Cr1 F6 Fe1 (space group No. 148), evaluated at temperature T = 300 K by r²SCAN+U => median free path ℓ of the phonons that carry heat 23 nm, κ-weighted median phonon speed 3.4 km s⁻¹, median phonon scattering time for heat-carrying modes 6.3 ps
Ni3 Rb2 S4 (space group No. 69), evaluated at temperature T = 300 K by r2SCAN => median free path ℓ of the phonons that carry heat 12 nm, κ-weighted median phonon speed 2.0 km s⁻¹, median phonon scattering time for heat-carrying modes 7.0 ps